Computed values

the reaction RhCp(CO)2(g) + 5/2 N2O(g) → Rh(s) + 3/4 CpH(g) + CO2(g) + 9/4 CO(g) + 5/2 N2(g) + 1/4 H2O(g) by optB88-vdW//rev-vdW-DF2 (remark: this method missed its lab check, putting depositions too far uphill) → electronic reaction energy -4.57 eV, reaction free energy with each gas at 1 bar (200 °C) -7.06 eV, reaction free energy with each gas at 1 bar (300 °C) -7.53 eV, reaction free energy with each gas at 1 bar (400 °C) -8.00 eV
reaction Mo(PhMe)2(g) + 7 chd(g) → Mo(s) + 28/3 C6H6(g) + 8 H2(g), chd: 1,3-cyclohexadiene by rev-vdW-DF2 (remark: this method missed its lab check, putting depositions too far uphill) → electronic reaction energy -1.60 eV, reaction free energy with each gas at 1 bar (200 °C) -8.49 eV, reaction free energy with each gas at 1 bar (300 °C) -9.59 eV, reaction free energy with each gas at 1 bar (400 °C) -10.71 eV
reaction 5 Al(C2H5)3(g) + 2 Ni(CH2CHCH2)2(g) → Ni2Al3(s) + 2 Al(CH2CHCH2)(C2H5)2(g) + 11 C2H4(g) + 3 C2H2(g) + 15/2 H2(g) by RPBE//rev-vdW-DF2 (remark: this method missed its lab check, putting depositions too far uphill) → electronic reaction energy 10.88 eV, reaction free energy with each gas at 1 bar (200 °C) -1.43 eV, reaction free energy with each gas at 1 bar (300 °C) -3.56 eV, reaction free energy with each gas at 1 bar (400 °C) -5.69 eV
the reaction Ru(cymene)(tmm)(g) + 28 H2O(g) → Ru(s) + 14 CO2(g) + 38 H2(g), cymene: p-cymene, tmm: trimethylenemethane by RPBE//rev-vdW-DF2 (remark: this method missed its lab check, putting depositions too far uphill) → electronic reaction energy 11.88 eV, reaction free energy with each gas at 1 bar (200 °C) -6.63 eV, reaction free energy with each gas at 1 bar (300 °C) -9.09 eV, reaction free energy with each gas at 1 bar (400 °C) -11.64 eV